Cs2AsOF5 (I4mm); r2SCAN; average on-site IFC (Cs) 32 N/m; average on-site IFC (As) 723 N/m; average on-site IFC (O) 266 N/m; average on-site IFC (F) 143 N/m
monoclinic Li5NbO5 (C2/c, No. 15); r2SCAN; average on-site IFC (Li) 71 N/m; average on-site IFC (Nb) 659 N/m; average on-site IFC (O) 207 N/m